Calculated properties

Zr substituting for Ir at the Σ5 (310)[001] symmetric tilt grain boundary in CsCl-type IrAl, substituting for Ir 2.1 Å from the boundary plane, one solute atom per 0.85 nm² / r2SCAN (remark: not checked against measurements) / segregation energy from substitutional solution in the IrAl bulk (negative when the solute is bound): -1.54 eV